When CoAl2 (Fm-3m) is calculated with HSE06 (remark: without LO-TO splitting), the highest optical phonon frequency at Γ is 334 cm-1. We ran LDA on Pt3 Se10 Sn1 Ti1 (P3m1) (remark: doubtful: it includes the strain energy of another functional's geometry) and found that its formation enthalpy is -0.49 eV/atom.